rutile GeO2 in P42/mnm, interstitial B, charge +3 by PBEsol => interatomic separation r(B-O) for the 4 O atoms closest to B 1.49 angstrom, B–O bond-stretching force constant (4 nearest O neighbours) 10.0 eV/Å²
monoclinic hafnia, boron dopant on a hafnium site, charge state +3, B relaxed off-center, resembling an interstitial–vacancy pair by PBEsol => B–O distance (4th nearest O among the neighbors of B and of its original site) 1.89 angstrom, longitudinal spring constant between boron and its 4th nearest oxygen atom among the neighbors of its relaxed and initial positions -3.0 eV/Å², B–O distance (5th nearest O among the neighbors of B and of its original site) 2.67 angstrom, longitudinal spring constant between boron and its 5th nearest oxygen atom among the neighbors of its relaxed and initial positions 0.5 eV/Å², B–O distance (6th nearest O among the neighbors of B and of its original site) 2.78 angstrom, longitudinal spring constant between boron and its 6th nearest oxygen atom among the neighbors of its relaxed and initial positions 0.2 eV/Å²
bixbyite indium(III) oxide in Ia3̄, cubic, boron dopant on an indium site, In site with C2 symmetry, charge state +2, B relaxed off-site by r2SCAN => B–O distance (4th nearest O among the neighbors of B and of its original site) 1.55 angstrom, longitudinal spring constant between boron and its 4th nearest oxygen atom among the neighbors of its relaxed and initial positions 3.5 eV/Å², B–O distance (5th nearest O among the neighbors of B and of its original site) 2.51 angstrom, longitudinal spring constant between boron and its 5th nearest oxygen atom among the neighbors of its relaxed and initial positions 1.2 eV/Å², B–O distance (6th nearest O among the neighbors of B and of its original site) 3.23 angstrom, longitudinal spring constant between boron and its 6th nearest oxygen atom among the neighbors of its relaxed and initial positions -0.6 eV/Å²